{"formula": "amorphous SiO2 with 1.4 free OH per nm²", "case": "one impact of a neutral 25 eV H atom, incident along the normal, on a line that passes 0.34 Å from O 0.6 Å below the top and 1.46 Å from Si 1.2 Å below the top, slab at 0 K", "xc": "r²SCAN molecular dynamics", "remark": "one trajectory, not a mean; a learned potential made the glass", "closest approach of the projectile to any H atom [Å]": 1.03, "closest approach of the projectile to any O atom [Å]": 0.57, "closest approach of the projectile to any Si atom [Å]": 0.85, "greatest recoil energy of any of the slab's O atoms [eV]": 2.47, "greatest recoil energy of any of the slab's Si atoms [eV]": 1.14, "greatest recoil energy of any of the slab's H atoms [eV]": 0.08}